Calculated properties

| Compound | Space group | Theory | Tuned share of exact exchange at short range [%] | Spread of the Wannier function that it's tuned on [Å²] |
|---|---|---|---|---|
| BaO6Pa2 | P-3m1 | an optimally tuned hybrid (PBE-based) | 24.2 | 1.47 |